Crystal & Space group & Case & Theory & Surface energy γ [J/m^2] & lab value \\
\hline
Tc$_2$CrO$_2$F$_7$(101) surface & No. 15 & - & r²SCAN+U & 0.85 & - \\
Ba2LaRuNb4O15 & P4/mbm & (101) surface & r²SCAN & 1.10 & - \\
D019 Co$_3$Ti(11$\bar{2}$0) surface & No. 194 & - & r²SCAN & 2.21 & - \\
Sc2RhIr11Sn2B2 & Cm & (11-1) surface & r²SCAN & 2.26 & - \\
Zr2N2Te & P63/mmc & (10-10) surface & r²SCAN+rVV10 & 1.05 & - \\
α′-CoFe(210) surface & - & - & r²SCAN & 2.92 & - \\
LiGe(10$\bar{1}$1) surface & No. 166 & - & r²SCAN & 0.43 & - \\
Al$_2$O$_3$(100) surface & No. 10 & - & r²SCAN & 0.84 & Al2O3 (phase not stated): mean surface energy = 0.905 J/m² (face) \\